{"compound": "STGS (Sr₃Ga₃TaSi₂O₁₄)", "space_group": "P321", "method": "DFT (r2SCAN)", "G [GPa]": 50.7, "Young's modulus [GPa]": 131, "Poisson ratio": 0.29, "volumetric mass density [g/cm³]": 5.11, "bulk modulus (K) [GPa]": 105, "universal anisotropy": 0.09, "experiment": "density = 5.12 g/cm³ (langasite type, single crystal, 298 K)"}
{"compound": "CuCoO₂ delafossite", "method": "r2SCAN+U", "G [GPa]": 79.0, "Young's modulus [GPa]": 210, "Poisson ratio": 0.33, "volumetric mass density [g/cm³]": 6.54, "bulk modulus (K) [GPa]": 194, "universal anisotropy": 2.1}
{"compound": "Sc₄SbS₃", "space_group": "P6₃/mmc", "method": "DFT (r2SCAN)", "G [GPa]": 57.1, "Young's modulus [GPa]": 143, "Poisson ratio": 0.25, "volumetric mass density [g/cm³]": 4.26, "bulk modulus (K) [GPa]": 94.5, "universal anisotropy": 0.45}
{"compound": "TiWN₂", "space_group": "P4/mmm", "method": "DFT (r2SCAN)", "G [GPa]": 128, "Young's modulus [GPa]": 342, "Poisson ratio": 0.33, "volumetric mass density [g/cm³]": 11, "bulk modulus (K) [GPa]": 342, "universal anisotropy": 2.2}
{"compound": "La₂Mg₃Pd₂Al", "space_group": "Cm", "method": "DFT (r2SCAN)", "G [GPa]": 29.3, "Young's modulus [GPa]": 75.7, "Poisson ratio": 0.29, "volumetric mass density [g/cm³]": 5.35, "bulk modulus (K) [GPa]": 61.2, "universal anisotropy": 0.81}
{"compound": "TiRhAs", "space_group": "F-43m", "method": "DFT (r2SCAN)", "G [GPa]": 61.1, "Young's modulus [GPa]": 164, "Poisson ratio": 0.34, "volumetric mass density [g/cm³]": 7.47, "bulk modulus (K) [GPa]": 171, "universal anisotropy": 0.41}
{"compound": "La₈CSe₄S₃", "space_group": "R-3m", "method": "r2SCAN+rVV10", "G [GPa]": 44.1, "Young's modulus [GPa]": 112, "Poisson ratio": 0.27, "volumetric mass density [g/cm³]": 6.07, "bulk modulus (K) [GPa]": 80.5, "universal anisotropy": 1.5}
{"compound": "Sc₂NbRu₃", "space_group": "Cmmm", "method": "DFT (r2SCAN)", "G [GPa]": 91.3, "Young's modulus [GPa]": 235, "Poisson ratio": 0.29, "volumetric mass density [g/cm³]": 8.35, "bulk modulus (K) [GPa]": 184, "universal anisotropy": 0.31}
{"compound": "Sr₂NiRh₃", "space_group": "R-3m", "method": "DFT (r2SCAN)", "G [GPa]": 38.0, "Young's modulus [GPa]": 102, "Poisson ratio": 0.34, "volumetric mass density [g/cm³]": 8.17, "bulk modulus (K) [GPa]": 106, "universal anisotropy": 0.09}
{"compound": "La₂Ru₂Ge₂C", "space_group": "C2/m", "method": "DFT (r2SCAN)", "G [GPa]": 47.3, "Young's modulus [GPa]": 122, "Poisson ratio": 0.29, "volumetric mass density [g/cm³]": 7.64, "bulk modulus (K) [GPa]": 95.3, "universal anisotropy": 1.5}
{"compound": "Ba₉Ca₃La₄Fe₈O₃₀", "space_group": "P1", "method": "r2SCAN+U", "G [GPa]": 49.7, "Young's modulus [GPa]": 128, "Poisson ratio": 0.29, "volumetric mass density [g/cm³]": 5.71, "bulk modulus (K) [GPa]": 98.5, "universal anisotropy": 0.11}
{"compound": "Zr2AlSn3", "space_group": "Amm2", "method": "DFT (r2SCAN)", "G [GPa]": 64.9, "Young's modulus [GPa]": 159, "Poisson ratio": 0.22, "volumetric mass density [g/cm³]": 7.18, "bulk modulus (K) [GPa]": 93.9, "universal anisotropy": 0.49}
{"compound": "Eu3Ni4Ga4", "space_group": "I-43m", "method": "DFT (r2SCAN)", "G [GPa]": 37.8, "Young's modulus [GPa]": 98.8, "Poisson ratio": 0.31, "volumetric mass density [g/cm³]": 7.91, "bulk modulus (K) [GPa]": 85.5, "universal anisotropy": 0.01}
{"compound": "Rb3Fe2S4", "space_group": "Pnma", "method": "r2SCAN+rVV10", "G [GPa]": 14.3, "Young's modulus [GPa]": 36.5, "Poisson ratio": 0.28, "volumetric mass density [g/cm³]": 3.42, "bulk modulus (K) [GPa]": 27.4, "universal anisotropy": 0.04}
{"compound": "Ti₆CuZn₅", "space_group": "Cmmm", "method": "DFT (r2SCAN)", "G [GPa]": 54.4, "Young's modulus [GPa]": 142, "Poisson ratio": 0.30, "volumetric mass density [g/cm³]": 6.15, "bulk modulus (K) [GPa]": 119, "universal anisotropy": 4.3}
{"compound": "V₁₂IrSi₃", "space_group": "Pmmm", "method": "DFT (r2SCAN)", "G [GPa]": 105, "Young's modulus [GPa]": 271, "Poisson ratio": 0.29, "volumetric mass density [g/cm³]": 7.11, "bulk modulus (K) [GPa]": 218, "universal anisotropy": 0.03}
{"compound": "Ca₃LaSb₃", "space_group": "P2₁3", "method": "r2SCAN+rVV10", "G [GPa]": 28.1, "Young's modulus [GPa]": 70.1, "Poisson ratio": 0.25, "volumetric mass density [g/cm³]": 4.79, "bulk modulus (K) [GPa]": 46.3, "universal anisotropy": 0.23}
{"compound": "YSbS3", "space_group": "P21/m", "method": "r2SCAN+rVV10", "G [GPa]": 32.5, "Young's modulus [GPa]": 83.2, "Poisson ratio": 0.28, "volumetric mass density [g/cm³]": 4.44, "bulk modulus (K) [GPa]": 62.0, "universal anisotropy": 0.26}
{"compound": "Mg6Cu16Si7-type Zr₆Ni₁₆Ge₇", "method": "DFT (r2SCAN)", "G [GPa]": 91.1, "Young's modulus [GPa]": 236, "Poisson ratio": 0.29, "volumetric mass density [g/cm³]": 8.56, "bulk modulus (K) [GPa]": 190, "universal anisotropy": 0.00}
{"compound": "C14H12ClCoN11", "space_group": "P21", "method": "r2SCAN+rVV10", "G [GPa]": 7.5, "Young's modulus [GPa]": 19.5, "Poisson ratio": 0.30, "volumetric mass density [g/cm³]": 1.77, "bulk modulus (K) [GPa]": 13.7, "universal anisotropy": 5.3}
{"compound": "AuHfN", "space_group": "Pmmn", "method": "DFT (r2SCAN)", "G [GPa]": 45.8, "Young's modulus [GPa]": 124, "Poisson ratio": 0.35, "volumetric mass density [g/cm³]": 13.5, "bulk modulus (K) [GPa]": 126, "universal anisotropy": 4.1}
{"compound": "cubic cesium tin bromide", "method": "r2SCAN+rVV10", "G [GPa]": 10.8, "Young's modulus [GPa]": 28.0, "Poisson ratio": 0.30, "volumetric mass density [g/cm³]": 4.24, "bulk modulus (K) [GPa]": 23.7, "universal anisotropy": 2.8}
{"compound": "Zr₆MoZn", "space_group": "I4/mmm", "method": "DFT (r2SCAN)", "G [GPa]": 46.0, "Young's modulus [GPa]": 121, "Poisson ratio": 0.31, "volumetric mass density [g/cm³]": 7.06, "bulk modulus (K) [GPa]": 107, "universal anisotropy": 0.21}
{"compound": "Pd3Ag", "space_group": "Cmmm", "method": "DFT (r2SCAN)", "G [GPa]": 51.6, "Young's modulus [GPa]": 140, "Poisson ratio": 0.35, "volumetric mass density [g/cm³]": 11.5, "bulk modulus (K) [GPa]": 160, "universal anisotropy": 1.1}
{"compound": "CaCoAs", "space_group": "P4/nmm", "method": "DFT (r2SCAN)", "G [GPa]": 48.7, "Young's modulus [GPa]": 117, "Poisson ratio": 0.20, "volumetric mass density [g/cm³]": 5.08, "bulk modulus (K) [GPa]": 65.4, "universal anisotropy": 0.27}
{"compound": "Zn5Al4", "space_group": "I4/mmm", "method": "DFT (r2SCAN)", "G [GPa]": 30.0, "Young's modulus [GPa]": 81.0, "Poisson ratio": 0.35, "volumetric mass density [g/cm³]": 5.29, "bulk modulus (K) [GPa]": 90.7, "universal anisotropy": 1.9}
{"compound": "CrCoAs₂", "space_group": "Pmn2₁", "method": "DFT (r2SCAN)", "G [GPa]": 62.5, "Young's modulus [GPa]": 154, "Poisson ratio": 0.23, "volumetric mass density [g/cm³]": 7.16, "bulk modulus (K) [GPa]": 93.6, "universal anisotropy": 0.81}
{"compound": "Ba₆Sb₃O₂", "space_group": "I4/mmm", "method": "r2SCAN+rVV10", "G [GPa]": 15.4, "Young's modulus [GPa]": 40.5, "Poisson ratio": 0.32, "volumetric mass density [g/cm³]": 5.22, "bulk modulus (K) [GPa]": 36.7, "universal anisotropy": 0.82}
{"compound": "HfZrN₂", "space_group": "P6₃/mmc", "method": "DFT (r2SCAN)", "G [GPa]": 189, "Young's modulus [GPa]": 457, "Poisson ratio": 0.21, "volumetric mass density [g/cm³]": 10.4, "bulk modulus (K) [GPa]": 263, "universal anisotropy": 0.01}
{"compound": "MgPd₃In₃", "space_group": "R-3m", "method": "DFT (r2SCAN)", "G [GPa]": 36.4, "Young's modulus [GPa]": 97.9, "Poisson ratio": 0.35, "volumetric mass density [g/cm³]": 8.58, "bulk modulus (K) [GPa]": 106, "universal anisotropy": 1.2}
{"compound": "Ba₆Y₂Fe₄O₁₅", "space_group": "P2/c", "method": "r2SCAN+U", "G [GPa]": 45.4, "Young's modulus [GPa]": 117, "Poisson ratio": 0.29, "volumetric mass density [g/cm³]": 5.47, "bulk modulus (K) [GPa]": 92.9, "universal anisotropy": 0.13}
{"compound": "Ba2RhPtBi4", "space_group": "Amm2", "method": "r2SCAN+rVV10", "G [GPa]": 21.7, "Young's modulus [GPa]": 57.9, "Poisson ratio": 0.34, "volumetric mass density [g/cm³]": 9.75, "bulk modulus (K) [GPa]": 58.2, "universal anisotropy": 0.09}